Benchmark for LuPdSn (P-62m)

Lattice constant a. Calculations give 7.453 Å with PBEsol. Experiment gives 7.513 Å (Fe2P type).

Lattice constant c. Calculations give 3.802 Å with PBEsol. In the lab it is 3.783 Å (Fe2P type).